[r²SCAN+rVV10] CsZnCoTe₃ in C222₁, no. 20: volumetric mass density = 5.40 g/cm^3, energy relative to competing phases = 154 meV per atom, atomisation energy per atom = 2.96 eV per atom, DOS at the Fermi level = 0.24 per eV per atom
[r²SCAN+rVV10] Ba₂PdGeSi₂ in Pmm2, no. 25: volumetric mass density = 5.45 g/cm^3, energy relative to competing phases = 22 meV per atom, atomisation energy per atom = 4.44 eV per atom, DOS at the Fermi level = 0.41 per eV per atom
[r²SCAN] LaMo₆Te₈ in R3̄, no. 148: volumetric mass density = 7.49 g/cm^3, energy relative to competing phases = 33 meV per atom, atomisation energy per atom = 4.23 eV per atom, DOS at the Fermi level = 0.66 per eV per atom
[r²SCANh] TlGa₂₅SbAs₂₅ in R3, no. 146: volumetric mass density = 5.47 g/cm^3, energy relative to competing phases = 19 meV per atom
[r²SCAN] V₃AlC₂ in P6₃/mmc, no. 194: volumetric mass density = 5.19 g/cm^3, energy relative to competing phases = 4 meV per atom, atomisation energy per atom = 6.08 eV per atom, DOS at the Fermi level = 0.49 per eV per atom
[r²SCAN+rVV10] Ga₃SbS₆ in R3, no. 146: volumetric mass density = 3.56 g/cm^3, energy relative to competing phases = 88 meV per atom, atomisation energy per atom = 3.62 eV per atom
[r²SCAN+rVV10] SnGe₂S₃ in Pmn2₁, no. 31: volumetric mass density = 4.49 g/cm^3, atomisation energy per atom = 3.80 eV per atom
[r²SCAN+rVV10] MoTe₃O₁₂ in P2₁, no. 4: volumetric mass density = 5.67 g/cm^3, energy relative to competing phases = 30 meV per atom, atomisation energy per atom = 4.22 eV per atom
[r²SCAN] Al₃HS₄ in C2, no. 5: volumetric mass density = 2.08 g/cm^3, energy relative to competing phases = 103 meV per atom, atomisation energy per atom = 4.06 eV per atom
[r²SCAN] PbZrSiO5 in C2/c: volumetric mass density = 6.12 g/cm^3, energy relative to competing phases = 36 meV per atom, atomisation energy per atom = 6.25 eV per atom
[r²SCAN] YHgInS₄ in Imma, no. 74: volumetric mass density = 5.14 g/cm^3, energy relative to competing phases = 39 meV per atom, atomisation energy per atom = 3.86 eV per atom
[r²SCAN] Cu₅Au₃Te in Cmcm, no. 63: volumetric mass density = 11.74 g/cm^3, energy relative to competing phases = 21 meV per atom, atomisation energy per atom = 3.60 eV per atom, DOS at the Fermi level = 0.31 per eV per atom
[r²SCAN] Ta₂CSe in R3̄m, no. 166: volumetric mass density = 11.67 g/cm^3, energy relative to competing phases = 61 meV per atom, atomisation energy per atom = 7.28 eV per atom, DOS at the Fermi level = 0.23 per eV per atom
[r²SCAN+D4] Bi2PtO4 in Cmce: volumetric mass density = 9.68 g/cm^3, energy relative to competing phases = 281 meV per atom
[r²SCAN+rVV10] Be₂SnSiAs₄ in P222₁, no. 17: volumetric mass density = 4.73 g/cm^3, energy relative to competing phases = 21 meV per atom, atomisation energy per atom = 3.79 eV per atom
[r²SCAN] Pd₃Te in I4/mmm, no. 139: volumetric mass density = 9.43 g/cm^3, energy relative to competing phases = 89 meV per atom, atomisation energy per atom = 3.83 eV per atom, DOS at the Fermi level = 0.79 per eV per atom